Computed values

1. amorphous In-Ga-Zn oxide (In:Ga:Zn = 1:3:2), In atom (bonded to 6 O; 2.72 Å from the defect) at an O vacancy (charge +2; the missing O was bonded to 1 In, 2 Ga and 1 Zn; nearest metals In at 2.0 Å, Ga at 2.3 Å, Zn at 2.4 Å, Ga at 2.4 Å and In at 2.7 Å): r²SCAN (remark: not checked against measurements; a learned potential made the glass; includes a lasting rearrangement of the glass; without the cell's charged background, about 0.2 eV higher per unit of positive charge; with the core hole its sign may differ) initial-state In 1s binding-energy shift (relative to its element's mean in the defect-free film) 0.27 eV, initial-state In 1s binding-energy shift (relative to the same atom without the defect) 0.23 eV
2. amorphous In-Ga-Zn oxide (In:Ga:Zn = 2:3:1), Ga atom (neighbours O at 1.83, 1.86 and 1.89 Å; H at 1.62 Å; nearest metal Ga at 2.81 Å; 1.62 Å from the defect) at an O vacancy with one H 3.4 Å away (charge -1; as H on metal; the missing O was bonded to 2 In, 1 Ga and 1 Zn; the metals nearest to the vacant site are In at 1.5 Å, In at 1.8 Å, In at 2.6 Å, In at 2.8 Å and Ga at 3.4 Å): r²SCAN (remark: not checked against measurements; a learned potential made the glass; metals trap two of the electrons, and in HSE06 such forms are almost never as stable as charge +1; without the cell's charged background, about 0.2 eV higher per unit of positive charge; with the core hole its sign may differ) initial-state Ga 1s binding-energy shift (relative to its element's mean in the defect-free film) 0.07 eV, initial-state Ga 1s binding-energy shift (relative to the same atom without the defect) 0.24 eV
3. Si-terminated bare CoSi2(111) surface (outermost trilayer Si-Co-Si), C atom (bonded to H and 2 C; one of 3 alike) of intact adsorbed NiCp2, coverage 0.91 per nm²: r2SCAN ΔSCF on r2SCAN+rVV10 geometries (remark: not checked against measurements; partly dissociated, with a bond stretched by over 18%) core-level C 1s binding-energy shift (relative to C bonded to 4 H in gaseous CH4, after adding the adsorbate-free surface's work function) -1.79 eV, initial-state part of the C 1s shift (relative to C bonded to 4 H in gaseous CH4, after adding the adsorbate-free surface's work function) 2.45 eV, final-state (screening) part of the C 1s shift (relative to C bonded to 4 H in gaseous CH4, after adding the adsorbate-free surface's work function) -4.24 eV
4. the aqueous cleavage of the Ge-H bond of GeH2(SiH3)-H (a cluster model of SiGe) by OH⁻ with N(CH3)4⁺, 3 further explicit waters, etchant at 1 mol/L, its parts already together, direct path with no adduct: LC-ωPBE-D3(BJ)/SMD//B3LYP-D4 (remark: this method missed its lab check; the change with temperature is unreliable; rough, as its top isn't a saddle; ωB97M-V's barriers for Ge and SiGe are far above those from measured etch rates) log10 of the Eyring rate per bond in s⁻¹ (80 °C, 1 mol/L of preassociated etchant) -6.0
5. a-Zr2Al2O7, reaction Zr-O + HBr → Zr-Br + H-O of one molecule with one Zr-O bond, at one 2.03 Å bond picked for a low transition state, with the attacked Zr bonded to 7 O, and the leaving O to 1 Al and 2 Zr at angles of 104° and 129° to the bond: r2SCAN+rVV10 (remark: a learned potential made the glass; other bonds change too; the molecule falls apart with no barrier; the attacked bond doesn't fully break) zero-point correction to the reaction energy (from the free gas and the empty glass) 0.18 eV
6. amorphous mixed oxide of indium, gallium and zinc in the atomic proportions 1:4:1, O atom (bonded to 1 In, 1 Ga and 1 Zn; 3.52 Å from the defect) at interstitial H (charge +1; as a hydroxyl; nearest metals Ga at 2.4 Å, In at 2.7 Å, Ga at 3.0 Å, Zn at 3.1 Å and Ga at 3.4 Å): LAK on r2SCAN geometries (remark: such values missed their lab check; a learned potential made the glass) quadrupole coupling C_Q of ¹⁷O 4.83 MHz
7. interfacial diffusion of Sn at the Cu(111)/β-Si3N4(0001) coincidence interface, matched at 9:1 surface cells, rotated by 0°, Si3N4 strained by -0.3% and -0.3%: RPBE (remark: the same calculation in r2SCAN missed its lab check; an idealized interface; may depend on the cell's width) migration barrier of the Sn interstitial or interstitialcy (along [-101]) 1.81 eV, migration barrier of the Sn interstitial or interstitialcy (along [1-21]) 1.81 eV
8. monoclinic HfO2(010) slab contacted on both sides by TiN(001), with a surplus of 3.7 O atoms nm⁻², Ti atom (bonded to 2 N at 1.86 Å and 2 O at 1.87 Å; 1.8 Å from the defect's centre; 0.9 Å outside the electrode's outer plane) at a Ti vacancy (in the electrode's outer plane) in a stack: PBEsol ΔSCF on r2SCAN geometries (remark: atoms' shifts narrowly missed their lab check; one small model of the interface; includes a wider rearrangement of the stack; atoms move off their sites) core-level Ti 2p3/2 binding energy (from the Fermi level, calibrated to one measured line) 456.24 eV, core-level Ti 2p binding-energy shift (relative to the mean line inside the electrode without the defect) 0.81 eV, initial-state part of the Ti 2p shift (relative to the mean line inside the electrode without the defect) 0.30 eV, final-state (screening) part of the Ti 2p shift (relative to the mean line inside the electrode without the defect) 0.51 eV
9. HCl-mediated Cd–S bond scission in the CdS model cluster Cd(OH)(H2O)2-SH in water, 3 further explicit waters, etchant at 1 mol/L, its parts already together, a path on which the metal first binds the new group: ωB97M-V/C-PCM//B3LYP-D4 (remark: this method missed its lab check; the metal has fewer neighbors than in many solids, so may react far more easily than its film; the metal may hold too few waters; ωB97M-V's barriers on metals are below measured ones) Gibbs energy barrier at 25 °C (largest rise from the reactants or any minimum reached first) 54.1 kJ/mol, log10 of the Eyring rate per bond in s⁻¹ (25 °C, 1 mol/L of preassociated etchant) 3.3
10. HfZrO4 (Pc), Ti–La complex (TiHf–LaZr), polar orthorhombic phase, Hf and Zr in alternate (001) planes, charge 0, spin 1/2, about C1 symmetry, nucleus: Zr with 7 O at 2.03 to 2.29 Å, 2.17 Å from the atom with the most spin: DD-PBE0 on HSE06 geometries (remark: a lower, rearranged state exists; the isotropic part lacks core polarization) axial ⁹¹Zr hyperfine coupling b (A∥ = a + 2b) -0.47 MHz
11. amorphous In-Ga mixed oxide with a molar In-to-Ga ratio of 1:5, In atom (with a share of the trapped electrons; neighbours O at 2.11, 2.19, 2.24 and 2.30 Å; nearest metal Ga at 2.62 Å; 3.51 Å from the defect) at an O vacancy holding one H (charge -1; as H on metal; the missing O was bonded to 3 Ga; nearest metals Ga at 1.9 Å, Ga at 2.1 Å, Ga at 2.2 Å, Ga at 3.2 Å and Ga at 3.3 Å): HSE06 on r2SCAN geometries (remark: such values missed their lab check, which had only other elements; a learned potential made the glass; metals trap two of the electrons, and in HSE06 such forms are almost never as stable as charge +1) quadrupole coupling C_Q of ¹¹⁵In 362 MHz, field-gradient asymmetry η 0.36
12. Pt (Fm-3m), P bound to a monovacancy, vacancies in equilibrium, under 1 bar of P2, if no compound forms: r²SCAN (remark: not checked against measurements; run without spin, though r2SCAN would give the crystal moments; beyond the dilute limit, so only a formal value) log10 of the solubility in P atoms per host atom (100 °C) 9.1, log10 of the solubility in P atoms per host atom (400 °C) 3.6, log10 of the solubility in P atoms per host atom (800 °C) 1.1
13. amorphous mixed oxide of indium, gallium and zinc in the atomic proportions 1:1:4, O atom (bonded to 2 In and 2 Zn; 3.44 Å from the defect) at an O vacancy (charge +2; the missing O was bonded to 1 In and 3 Zn; nearest metals Zn at 1.8 Å, Zn at 2.0 Å, Zn at 2.2 Å, In at 2.4 Å and Ga at 3.5 Å): r²SCAN (remark: such values missed their lab check; a learned potential made the glass) quadrupole coupling C_Q of ¹⁷O -1.90 MHz, field-gradient asymmetry η 0.77
14. an O vacancy near the interface of SiO2 on 4H-SiC(1-100), 2.0 Å into the amorphous SiO2 from interface 1, at a site bonded to 2 Si: HSE06 (remark: one site in one model; the carrier is trapped on other atoms nearby; this method missed its lab check) isotropic C-13 hyperfine coupling of the atom with the most spin (charge state -1) 172.2 MHz
15. Ir (Fm-3m), randomly distributed substitutional Sb on Ir sites, 2.9 per 100 lattice sites: PBEsol density 22.2 g/cm³, volume change from the perfect crystal with as many sites (uncertain by 0.5 points or more) 1.1 %
16. hydroxylated rutile SnO2(110), with 4.7 terminal OH and 4.7 bridging OH per nm², etch step *Sn + *OH + HF(g) → *Sn-F + H2O(g) (HF turning OH into H2O), 1.29 nm² cell: r2SCAN+rVV10 (remark: not checked against measurements; sensitive to the slab's thickness) adsorption energy before reaction (negative if bound) -0.76 eV, reaction energy (from the separated reactants to the separated products) -0.22 eV, reaction energy (from the separated reactants to the separated products, at the best site found) -0.22 eV
17. unsupported 6-cation-layer (111) slab cleaved from ferroelectric o-ZrO2 (Pca21), polar axis c, with 1 × (OH⁻ added on the positive face and H⁺ added on the negative face), doped with 1 Ge for Zr per 46 Å² cell, dopants in the outermost cation layer at the polarization's positive face: one-shot HSE06 on r2SCAN+rVV10 orbitals and geometries (remark: not checked against measurements) solution energy (taking up rutile GeO2 and giving off monoclinic ZrO2) 0.438 eV per Ge
18. amorphous Ga-Zn mixed oxide with a molar Ga-to-Zn ratio of 1:5, Zn atom (bonded to 4 O; 3.70 Å from the defect) at an O vacancy (charge 0; the missing O was bonded to 1 Ga and 2 Zn; nearest metals Ga at 1.5 Å, Zn at 1.5 Å, Zn at 1.8 Å, Ga at 3.1 Å and Zn at 3.2 Å): HSE06 on r2SCAN geometries (remark: such values missed their lab check; a learned potential made the glass) quadrupole coupling C_Q of ⁶⁷Zn 31.7 MHz
19. Si–C bond breaking by HF molecules in aqueous solution for Si(OH)3–CF3, a cluster model of an unexposed or plasma-treated low-k dielectric film, 3 further explicit waters, etchant at 1 mol/L, associative path: ωB97M-V/SMD//B3LYP-D4 (remark: this method missed its lab check) gas-phase electronic part of the Gibbs energy barrier at 25 °C 92.2 kJ/mol, continuum solvation part of the Gibbs energy barrier at 25 °C -5.0 kJ/mol, zero-point part of the Gibbs energy barrier at 25 °C -8.7 kJ/mol, thermal enthalpy part of the Gibbs energy barrier at 25 °C -0.9 kJ/mol, entropic (-TΔS) part of the Gibbs energy barrier at 25 °C 1.2 kJ/mol
20. 4H-SiC (P63mc), Mo on Si's site, 4H polytype, charge -1, spin 3/2, on the quasi-cubic site of Si, about Cs symmetry, nucleus: Si with 4 C at 1.85 to 1.91 Å, 3.06 Å from the atom with the most spin, mean of 3 alike: r2SCAN on HSE06 geometries net spin on the atom (in its Voronoi cell) 0.020 electrons
21. MgO, vacancy–F complex (VMg–FO), charge 0, spin 1/2, about C4v symmetry, nucleus: Mg with 6 O at 2.04 to 2.15 Å, 2.15 Å from the atom with the most spin, mean of 4 alike: r2SCAN on HSE06 geometries (remark: HSE06, which gave the structure, may spread the hole too far) quadrupole coupling eQVzz/h of ²⁵Mg 2.28 MHz, net spin on the atom (in its Voronoi cell) -0.005 electrons
22. SiO2(101) (α-cristobalite, 4.9 single silanols/nm²), band of the Si-O stretch of OH bonded to Si (mixed with the bend of OH bonded to Si; motion of the slab's own bonds; the higher in wavenumber of 2 such; 2 modes per cell) at the reacting site before the step O-SiMe3* + AlMe2(OiPr) → O-AlMe(OiPr)* + SiMe4 (earlier: SiMe3(NMe2) binds at O-H and loses NMe2 as HNMe2), 1.6 nm² cell: r2SCAN+rVV10 (remark: such values missed their lab check in r2SCAN+rVV10) harmonic wavenumber of the band's lowest mode 952 cm-1, harmonic wavenumber of the band's highest mode 978 cm-1
23. H3PO4-mediated Mo–O bond scission in the MoO3 model cluster MoO2(OH)-OMoO2OH in water, 2 further explicit waters, etchant at 1 mol/L, a path on which the metal first binds the new group: r2SCAN-D4/SMD//B3LYP-D4 (remark: this method missed its lab check; includes the metal's uptake of water; the metal may hold too few waters; forms with a further bridge, which can be much lower, were left out) Gibbs energy of the reactant complex relative to the separated reactants (25 °C) -7.1 kJ/mol, Gibbs energy of the first transition state relative to the separated reactants (Mo-O forms and H transfer, 25 °C) 14.2 kJ/mol, Gibbs energy of the first intermediate relative to the separated reactants (with the bond whole and a new group other than water on the metal, 25 °C) -24.2 kJ/mol, Gibbs energy of the second transition state relative to the separated reactants (H transfer, 25 °C) 0.6 kJ/mol, Gibbs energy of the second intermediate relative to the separated reactants (with the bond whole and a new group other than water on the metal, 25 °C) 1.2 kJ/mol, Gibbs energy of the third transition state relative to the separated reactants (Mo-O breaks, 25 °C) 6.1 kJ/mol
24. substitutional N on the O site in amorphous Ga-Zn-O (Ga:Zn = 5:1), mean over sites, Fermi level at the conduction band minimum, against ½N2 and ½O2: r²SCAN (remark: a learned potential made the glass; not checked against measurements, and a related check on crystals missed) formation energy (charge +1) 6.02 eV, formation energy (charge -1) 3.38 eV
25. Si segregant at the coincidence interface between Ir(111) and β-Si3N4(0001), one solute atom per 1.60 nm², matched at 25:3 surface cells, rotated by 30°, Si3N4 strained by 3.2% and 3.2%: r²SCAN (remark: not checked against measurements; an idealized interface, with no sites tried inside the Si3N4; the fracture surfaces are metastable; includes a transfer of charge that parted faces wouldn't have) free-surface segregation energy from a substitutional site in bulk Ir (negative if bound) (solute on the Si3N4 fracture surface) 0.32 eV
26. the gas-phase protolysis SiHCl2OH + H2O → SiHCl(OH)2 + HCl: ωB97M-V//ωB97X-D3(BJ) Eckart tunneling factor at the highest transition state (100 °C) 1, Eckart tunneling factor at the highest transition state (200 °C) 1, Eckart tunneling factor at the highest transition state (300 °C) 1, Eckart tunneling factor at the highest transition state (400 °C) 1
27. the gas-phase ligand exchange SiH(N(CH3)2)3 + Si2H6 → SiH2(N(CH3)2)2 + CH3N(CH3)SiH2SiH3: ωB97M-V//ωB97X-D3(BJ) Eckart tunneling factor at the highest transition state (100 °C) 1, Eckart tunneling factor at the highest transition state (200 °C) 1, Eckart tunneling factor at the highest transition state (300 °C) 1, Eckart tunneling factor at the highest transition state (400 °C) 1
28. amorphous In-Zn mixed oxide with a molar In-to-Zn ratio of 1:2, O atom (neighbours Zn at 1.94 Å (which has 5 O), In at 2.10 Å (6 O), In at 2.14 Å (6 O), In at 2.28 Å (5 O)), defect-free, quenched sample 5, 1 eV broadening, energy scale calibrated to ZnO's measured peak: r2SCAN with a full core hole (remark: not checked against measurements; a learned potential made the glass) peak cross-section of the O K-edge absorption (1st of 3 peaks) 0.86 Mb, peak cross-section of the O K-edge absorption (2nd of 3 peaks) 0.74 Mb, peak cross-section of the O K-edge absorption (3rd of 3 peaks) 0.73 Mb
29. V_O–H pair near the amorphous HfO2/1L MoS2 heterointerface, 1.1 Å into the amorphous HfO2 from interface 1: TASK (remark: one site in one model; shallow levels aren't counted; the passivant doesn't stay bonded at the defect; includes a wider rearrangement of the stack) stable charge across the gap of monolayer MoS2 3 e
30. hexagonal La2O3, vacancy–Y complex (VO–YLa), charge +1, spin 1/2, on the O site with 6 La at a mean 2.73 Å, about Cs symmetry, nucleus: La with 7 O at 2.35 to 2.78 Å, 6.14 Å from the atom with the most spin, mean of 2 alike: DD-PBE0 on HSE06 geometries net spin on the atom (in its Voronoi cell) 0.001 electrons
31. zinc-blende BP, Ir on the B site (IrB): DD-RSH-CAM (remark: spin-orbit coupling matters here, and is left out; less sure for a partly filled d or f shell) transition level above valence band (+2/+1) 0.34 eV, transition level below conduction band (+2/+1) 1.62 eV, transition level above valence band (+1/0) 0.85 eV, transition level below conduction band (+1/0) 1.10 eV
32. uncovered W(110) substrate, one impact of a neutral 25 eV H atom, incident along the normal, on a line that passes 0.87 Å from W at the top and 0.84 Å from W 2.1 Å below the top, slab at 0 K, depths below the host's highest atom, negative above it: r2SCAN molecular dynamics (remark: one trajectory, not a mean; leaves out the loss to the electrons, which may be larger) kinetic energy of the slab (at 0.1 fs) 0.00 eV, kinetic energy of the slab (at 1 fs) 0.00 eV, kinetic energy of the slab (at 1.9 fs) 0.00 eV, kinetic energy of the slab (at 2.8 fs) 0.00 eV, kinetic energy of the slab (at 3.8 fs) 0.05 eV, kinetic energy of the slab (at 4.7 fs) 0.09 eV